Computed values

## monoclinic Sc2Mn3Ir (C2/m)
r2SCAN meta-GGA results
site moments (Sc): -0.24 μB
site moments (Ir): 0.08 μB

## orthorhombic EuAgTiO4 (Pbcm)
r2SCAN meta-GGA results
site moments (Eu): 5.95 μB

## rhombohedral MnTi3(PO4)6 (R3)
r2SCAN+U results
site moments (Mn): 2.52 μB

## tetragonal Sc5Sn2As (I4/mcm)
r2SCAN meta-GGA results
site moments (As): -0.06 μB

## orthorhombic CrFe2Rh5 (Pbam)
r2SCAN meta-GGA results
site moments (Cr): -2.88 μB
site moments (Fe): 3.31 μB

## cubic MoFe2 (Fd-3m)
r2SCAN meta-GGA results
site moments (Mo): 0.16 μB
site moments (Fe): 2.67 μB

## monoclinic NiPt2Cu2 (C2/m)
r2SCAN meta-GGA results
site moments (Ni): 0.86 μB
site moments (Pt): 0.18 μB

## tetragonal Mg3Ni2Pd (P4/mmm)
r2SCAN meta-GGA results
site moments (Ni): 0.33 μB